compound & system & functional & remark & result \\
\hline
a-SiO$_{2}$ with an OH site density of 4.1 sites/nm² & reaction [CHO2]* + MoO2Cl2 → Cl* + [CHO2]MoO2Cl at a full inhibitor layer of HCOOH (bound by HCOOH + OH* → CHO2* + H2O; 4.1 per nm²), surface cell area 1.45 nm² & r2SCAN+rVV10 & an unconfirmed saddle; one patch of a glass that a learned potential made; the slab has a lower form & Mo–O distance between the reacting atoms in the transition state 2.30 Å; Cl–Si distance between the reacting atoms in the transition state 2.51 Å; Mo–Cl distance between the reacting atoms in the transition state 2.46 Å; O–Si distance between the reacting atoms in the transition state 1.77 Å \\
a-Al$_{2}$O$_{3}$ with an OH site density of 7.2 sites/nm² & reaction Mo(CO)6 → Mo(CO)5* + CO at a full inhibitor layer of isopropanol (bound by iPrOH + OH* → C3H7O* + H2O; 3.6 per nm²), less one molecule per cell,, surface cell area 1.11 nm² & r2SCAN+rVV10 & one patch of a glass that a learned potential made; the slab has a lower form & Mo–O distance between the reacting atoms in the transition state 2.85 Å; Mo–C distance between the reacting atoms in the transition state 2.98 Å \\